Computed values

N12 run on SrLa2SnO6 in P21/c, (001) surface, 6.0 Å film finished: electron affinity = 2.69 eV
DFT-PBEsol run on (11-20)-oriented RbCsHCl surface in R3m, no. 160, slab thickness = 6.8 Å finished: electron affinity = 0.91 eV
DFT-PBEsol run on Mg2Cd2Se3Te in R3m, (11-20) surface, 10.8 Å film finished: electron affinity = 3.99 eV
HISS+SOC run on magnesium bismuth oxide MgBiO3 in R-3, no. 148, (11-20)-oriented surface, slab thickness = 8.4 Å finished: electron affinity = 4.50 eV
DFT-HSE06 run on Sr3MnN3 in P63/m, (0001) surface, 7.8 Å film (remark: doubtful) finished: electron affinity = 2.55 eV
DFT-r2SCAN run on Ge in P42/mnm, (100) surface, 11.2 Å film, hydrogen-capped finished: electron affinity = 3.40 eV
DFT-r2SCAN run on (010)-oriented Cd2Mg2S3Se surface in Cm, no. 8, slab thickness = 10.3 Å finished: electron affinity = 3.59 eV
DFT-HSE06 run on AgZnVO4, (100) film, about 8 Å thick, with Se for the outermost O finished: electron affinity = 3.73 eV
HISS run on (001)-oriented gadolinium disulfide surface in P21/c, no. 14, slab thickness = 3.9 Å finished: electron affinity = 3.31 eV
WC run on silver zinc fluoride Ag3Zn2F8 in C2/m, no. 12, (110)-oriented surface, slab thickness = 11.1 Å finished: electron affinity = 6.88 eV
DFT-PBEsol run on (11-20)-oriented NiAs-type barium monoxide surface, slab thickness = 7.5 Å finished: electron affinity = 0.75 eV; vs experimental value: BaO (Fm-3m): electron affinity = 1 eV
DFT-PBEsol run on potassium lithium indium arsenide K2LiInAs2 in Cmce, no. 64, (110)-oriented surface, slab thickness = 9.9 Å finished: electron affinity = 2.86 eV
DFT-HSE06 run on GeI2 in P63mc, sheet, 1 layer finished: electron affinity = 3.49 eV
TM run on Zr3S2Se4 in C2/m, no. 12, sheet, 1 monolayer finished: electron affinity = 5.12 eV
DFT (LDA) run on potassium mercury tin selenide K2HgSnSe4 in I-42m, no. 121, (100)-oriented surface, slab thickness = 12.0 Å finished: electron affinity = 4.07 eV
DFT-r2SCAN run on (001)-oriented strontium selenate surface in P21/c, no. 14, slab thickness = 3.5 Å finished: electron affinity = 2.60 eV
vdW-DF-cx run on Ge2SeTe, sheet, under +0.75% of biaxial strain in its plane (remark: doubtful) finished: electron affinity = 3.70 eV
WC run on strontium yttrium copper selenide SrYCuSe3 in P21/m, no. 11, (010)-oriented surface, slab thickness = 8.1 Å finished: electron affinity = 3.18 eV
DFT-HSE06 run on magnesium vanadium oxide MgVO3 in Cmcm, no. 63, (110)-oriented surface, slab thickness = 18.6 Å finished: electron affinity = 2.22 eV
revTPSS run on (100)-oriented IrSiTe surface in P21/c, no. 14, slab thickness = 11.5 Å finished: electron affinity = 4.70 eV
DFT-PBEsol run on (010)-oriented Hf2N2Se surface in Immm, no. 71, slab thickness = 12.3 Å finished: electron affinity = 3.22 eV
DFT-PBEsol run on (010)-oriented scandium sesquisulfide surface in C2/c, no. 15, slab thickness = 10.8 Å finished: electron affinity = 4.27 eV
DFT-PBEsol run on (010)-oriented ZrRb2Cl4Br2 surface in C2/m, no. 12, slab thickness = 14.5 Å finished: electron affinity = 3.76 eV
DFT-PBEsol run on thallium copper tin selenide Tl2Cu2SnSe4 in Fmm2, no. 42, (110)-oriented surface, slab thickness = 8.0 Å finished: electron affinity = 4.45 eV
DFT-PBEsol run on (11-20)-oriented AlYCO surface in P63mc, no. 186, slab thickness = 8.6 Å finished: electron affinity = 2.29 eV
r2SCAN+rVV10 run on (001)-oriented SrPS4 surface in P-1, no. 2, slab thickness = 14.9 Å finished: electron affinity = 3.61 eV
r2SCAN+rVV10 run on (10-10)-oriented Pb3MgS2Se2 surface in R-3m, no. 166, slab thickness = 5.9 Å finished: electron affinity = 3.89 eV
DFT (LDA) run on lanthanum gallium nitride La2GaN3 in C2/c, no. 15, (001)-oriented surface, slab thickness = 17.8 Å finished: electron affinity = 2.65 eV
DFT (LDA) run on magnesium tin oxide MgSn3O4, sheet finished: electron affinity = 3.03 eV
DFT (LDA) run on (110)-oriented BeCN2 surface in I-42d, no. 122, slab thickness = 5.4 Å finished: electron affinity = 1.79 eV
DFT (LDA) run on Hf2Sn3S9Se in Cm, sheet, 2 layers finished: electron affinity = 5.63 eV
HSE12s run on Mo2Se3Te, neutral antisite Se on the Te sublattice in a sheet, 36-site supercell (remark: doubtful) finished: electron affinity = 4.10 eV